Simulation summary

wurtzite AlN in P63mc, B on Al's site next to C on N's site, charge -1, Cs symmetry by HSE06 at r²SCAN's lattice → d(B–C) at the defect 1.637 angstrom